Simulation summary

We ran r²SCAN on the uranium vanadium nitride U2VN4 (I4/mmm, No. 139) (no spin) and found that its average volume per atom is 12.1 Å3/atom. We ran r²SCAN on the europium gallium hydride EuGa2H8 (I4/m, No. 87) and found that its formation energy is -0.15 eV/atom.